Computed values

Task: estimate the r²SCAN result for HfTiSnO6 (P21/c).
Answer: elastic shear modulus 84 GPa and Young's modulus of elasticity 220 GPa

Q: What does r²SCAN give for SiO(O2) (C2/c)?
A: The elastic shear modulus is 28 GPa and the Young's modulus of elasticity is 71 GPa.

Task: estimate the r²SCAN result for Co1 Cu1 Ge2 Zr2 (No. 122).
Answer: elastic shear modulus 81 GPa and Young's modulus of elasticity 204 GPa

Q: What does r²SCAN give for Lu1 Sn3 (No. 63)?
A: The elastic shear modulus is 36 GPa and the Young's modulus of elasticity is 92 GPa.

Task: estimate the r²SCAN+rVV10 result for Ge1 I2 Sr2 (No. 11).
Answer: elastic shear modulus 16 GPa and Young's modulus of elasticity 39 GPa

Q: What does r²SCAN+rVV10 give for Hf1 Pd2 S6 (No. 156)?
A: The elastic shear modulus is 24 GPa and the Young's modulus of elasticity is 62 GPa.

Task: estimate the r²SCAN result for AcMg2Cd4 (I4/mmm).
Answer: elastic shear modulus 20 GPa and Young's modulus of elasticity 52 GPa

Task: estimate the r²SCAN+D4 result for C2 Ta1 Y2 (No. 164).
Answer: elastic shear modulus 46 GPa and Young's modulus of elasticity 122 GPa

Q: What does r²SCAN+rVV10 give for B2 Mg1 O6 Si1 (No. 148)?
A: The elastic shear modulus is 123 GPa and the Young's modulus of elasticity is 302 GPa.

Task: estimate the r²SCAN result for Al2 Cr1 Ni1 (No. 123).
Answer: elastic shear modulus 77 GPa and Young's modulus of elasticity 191 GPa

Task: estimate the GGA-PBEsol result for Ba2 Bi2 Cs1 O7 (No. 139).
Answer: elastic shear modulus 52 GPa and Young's modulus of elasticity 132 GPa

Task: estimate the r²SCAN+rVV10 result for HgGa2SiAs4 (I-4).
Answer: elastic shear modulus 40 GPa and Young's modulus of elasticity 101 GPa